We ran r2SCAN on Zr at the (10-11)[1-210] symmetric tilt grain boundary of hcp Ru (replacing ruthenium 2.3 Å from the grain-boundary plane, one solute atom for every 0.66 nm²) (remark: this method missed its lab check) and found that its segregation energy from a substitutional site in bulk Ru (negative if bound) is -0.25 eV.